Calculated properties

At the rev-vdW-DF2 level, Ge5HfN8 in I-4 shows an electron band mass of 0.20 m0.